HISS run on nitrogen vacancy with added chlorine near the interface of pseudomorphic Al0.25Ga0.75N on GaN(0001), 1.6 Å deep in GaN, interface 1, Ga-face (0001) GaN/Al0.25Ga0.75N (remark: one site in one model; not checked against measurements) finished: E_pass (vs. Cl2 molecules, E_F at GaN midgap, exothermic if negative) = -1.77 eV, passivation energy ΔE_pass with HCl as precursor and 1/2 H2 as by-product (negative = exothermic), E_F at midgap of GaN = -0.75 eV
DFT (r2SCAN) run on an O vacancy with added Cl near the interface of Al2O3 on Si(001), 0.2 Å into the amorphous Al2O3 from interface 1, the upper (001) face of Si against Al2O3 (remark: one site in one model; not checked against measurements) finished: ΔE_pass (molecular Cl2 reference, E_F at Si midgap, negative if exothermic) = -0.49 eV, reaction energy for passivation by HCl with release of 1/2 H2 (E_F at Si mid-gap, negative = exothermic) = 0.48 eV
HISS run on interfacial In dangling bond backed by two P and one O, with Cl added, in Al2O3 on In-terminated InP(001), 0.4 Å from interface 1 into the InP, whose upper (001) face is cation-terminated and abuts Al2O3 (remark: one site in one model; includes a wider rearrangement of the stack; the site was built around H, so may be tight; a lower structure may be missing; the passivant also bonds to other atoms; not checked against measurements) finished: E_pass (vs. Cl2 molecules, E_F at InP midgap, exothermic if negative) = -2.13 eV, passivation energy ΔE_pass with HCl as precursor and 1/2 H2 as by-product (negative = exothermic), E_F at midgap of InP = -1.11 eV